crystal; symmetry; functional; magnetic moment per atom [Bohr magnetons per atom]
Li6BBiN2; Cmmm; r2SCAN meta-GGA; 0.00